Calculated properties

## orthorhombic ordered Sn₀.₅Ge₀.₅Se₂ (Cmmm, #65)
r2SCAN results
remark: without LO-TO splitting
top zone-centre optical mode: 224 cm^-1

## orthorhombic Na₂ZnSiS₂Se₂ (Fmm2, #42), +2.4% biaxial (010) strain at constant perpendicular cell length
r2SCAN results
average nearest-neighbour interatomic distance: 2.385 angstrom
shortest Si–neighbor distance in the first coordination shell: 2.160 angstrom
longest center-to-vertex distance in the Si coordination polyhedron: 2.292 angstrom